Computed values

amorphous Si<sub>0.86</sub>Al<sub>0.14</sub>O<sub>0.611</sub>N<sub>0.879</sub> by DFT (r2SCAN) (remark: a learned potential made the glass) -> dielectric constant κ (static) 7.157
amorphous (In<sub>2</sub>O<sub>3</sub>)<sub>0.361</sub>(ZnO)<sub>0.639</sub> by DFT (r2SCAN) (remark: a learned potential made the glass) -> dielectric constant κ (static) 15.419
amorphous 59B<sub>2</sub>O<sub>3</sub>·29.1CaO·12Al<sub>2</sub>O<sub>3</sub> by DFT (r2SCAN) (remark: a learned potential made the glass) -> dielectric constant κ (static) 5.957
amorphous 95.3SiO<sub>2</sub>·4.7Al<sub>2</sub>O<sub>3</sub> by DFT (r2SCAN) (remark: a learned potential made the glass) -> dielectric constant κ (static) 3.972
amorphous 73.1ZnO·19.8In<sub>2</sub>O<sub>3</sub>·7.2WO<sub>3</sub> by DFT (r2SCAN) (remark: a learned potential made the glass) -> dielectric constant κ (static) 13.638
amorphous La<sub>0.57</sub>Y<sub>0.43</sub>O<sub>0.913</sub>N<sub>0.391</sub> by DFT (r2SCAN) (remark: a learned potential made the glass) -> dielectric constant κ (static) 25.824
amorphous Ge23S77 by DFT (r2SCAN) (remark: a learned potential made the glass) -> dielectric constant κ (static) 5.568
amorphous Al68Mg32 oxynitride with 17% N by DFT (r2SCAN) (remark: a learned potential made the glass) -> dielectric constant κ (static) 8.796
amorphous Si<sub>0.63</sub>Ba<sub>0.22</sub>Al<sub>0.15</sub>O<sub>1.261</sub>N<sub>0.296</sub> by DFT (r2SCAN) (remark: a learned potential made the glass) -> dielectric constant κ (static) 8.400
amorphous Al56Si31Ti13 oxide by DFT (r2SCAN) (remark: a learned potential made the glass) -> dielectric constant κ (static) 7.469
amorphous Ge<sub>14</sub>Se<sub>19</sub>S<sub>67</sub> by DFT (r2SCAN) (remark: a learned potential made the glass) -> dielectric constant κ (static) 5.526
amorphous 63.9Ta<sub>2</sub>O<sub>5</sub>·36.1GeO<sub>2</sub> by DFT (r2SCAN) (remark: a learned potential made the glass) -> dielectric constant κ (static) 15.758